Task: estimate the vdW-DF-cx result for ZrNiAl (P-62m).
Answer: density of states within about 0.4 eV of the Fermi level 0.585 states/eV per atom

Q: What does DFT (PBEsol) give for Hf_Zr in zirconium titanium nitride Zr2TiN3 (P-3m1, No. 164) (site fraction 1/8)?
A: The density of states within about 0.4 eV of the Fermi level is 0.343 states/eV per atom.

Task: estimate the DFT (PBEsol) result for Si_Ga (3-fold site) in Al3As2Ga3N3P (P31m, No. 157) (site fraction 1/9).
Answer: density of states within about 0.4 eV of the Fermi level 0.157 states/eV per atom

Q: What does DFT (PBEsol) give for Li_Cu (6-fold site) in titanium copper oxide Ti4Cu2O (F-43m, No. 216) (site fraction 1/8)?
A: The density of states within about 0.4 eV of the Fermi level is 1.022 states/eV per atom.